Simulation summary

Calculations on the etch step (*Ge)3Ge(OH) + H2O(g) + H2O(g) → (*Ge)2Ge(OH)2 + *GeH + H2O(g) (H2O breaking the Ge-Ge back bond, with a second H2O as the proton's relay) on Ge(111), with one H on each top Ge atom (1.25 nm² cell) with r2SCAN+rVV10 yield a Ge-O distance at the transition state (a bond that the reaction forms) of 1.90 Å, a O-H distance at the transition state (a bond that the reaction forms) of 1.03 Å, a Ge-H distance at the transition state (a bond that the reaction forms) of 1.81 Å, a O-H distance at the transition state (a bond that the reaction breaks, shorter of two) of 1.33 Å, a O-H distance at the transition state (a bond that the reaction breaks, longer of two) of 1.51 Å and a Ge-Ge distance at the transition state (a bond that the reaction breaks) of 3.10 Å.